First-principles data

| Formula | Symmetry | System | Theory | Electron affinity χ [eV] |
|---|---|---|---|---|
| In3As2Sb | Cmc21 | (110) surface, 13.0 Å film | DFT (PBEsol) | 4.16 |
| (100)-oriented CaAg2SiSe4 surface | I222 | t_film = 3.5 Å | rev-vdW-DF2 | 3.99 |
| (100)-oriented Cd4HgS3Se2 surface | Imm2 | t_film = 8.4 Å | HSE06 hybrid DFT | 4.15 |
| (100)-oriented InAl4N5 surface | I-4 | t_film = 14.2 Å | DFT (PBEsol) | 5.02 |